1. alpha-quartz silicon dioxide [No. 154], O-site N (N_O), charge 0, spin 1/2, about C1 symmetry, nucleus: O with 2 Si at 1.61 to 1.62 Å, 2.74 Å from the atom with the most spin: HSE isotropic hyperfine parameter a for ¹⁷O -0.15 MHz, ¹⁷O axial hyperfine parameter b with A∥ = a + 2b -1.79 MHz, oxygen-17 quadrupole coupling constant (QCC) -5.26 MHz, quadrupolar asymmetry parameter ηQ 0.13, integrated spin magnetization in the atom's Voronoi volume 0.008 electrons, PAW-sphere p spin population of the atom 0.007 electrons
2. alpha-Al2O3 [R-3c], C on O's site next to a vacancy of O, charge -1, spin 1/2, about C1 symmetry, nucleus: O with 4 Al at 1.88 to 1.99 Å, 1.95 Å from the atom with the most spin: PBEsol on HSE06 geometries isotropic hyperfine parameter a for ¹⁷O -26.8 MHz, ¹⁷O axial hyperfine parameter b with A∥ = a + 2b -3.46 MHz, oxygen-17 quadrupole coupling constant (QCC) 2.57 MHz, integrated spin magnetization in the atom's Voronoi volume 0.025 electrons
3. monoclinic hafnia, O–Si complex (Oᵢ–Si_Hf), charge +1, spin 1/2, about C1 symmetry, nucleus: O with 1 O at 1.32 Å and 2 Hf at 2.20 to 2.53 Å, 1.32 Å from the atom with the most spin: r2SCAN on HSE06 geometries (remark: in a test radical the isotropic part was over 25% off the all-electron value) isotropic hyperfine parameter a for ¹⁷O -40.1 MHz, ¹⁷O axial hyperfine parameter b with A∥ = a + 2b -56.9 MHz